{"formula": "In3Ga5P2Sb6", "sg": "Pmm2", "case": "As substituting for P (next to 2 Ga and 2 In), 1 in 4", "xc": "GAM", "remark": "doubtful: it includes the strain energy of another functional's geometry", "energy of substitution [eV]": -0.21}
{"formula": "CuBiHfS4", "sg": "Imma, No. 74", "case": "Ti substituting for Hf, 1 in 4", "xc": "r2SCAN meta-GGA", "energy of substitution [eV]": 0.97}
{"formula": "In4Al3As6Sb", "sg": "Cm, No. 8", "case": "Pb substituting for In (site 1 of 4), 1 in 12", "xc": "DFT (PBEsol)", "energy of substitution [eV]": 1.25}
{"formula": "Sr2SnO4", "sg": "Cmce", "case": "Ta substituting for Sr, 1 in 8", "xc": "PET-MAD-S 1.6 (machine-learned potential)", "energy of substitution [eV]": 2.38}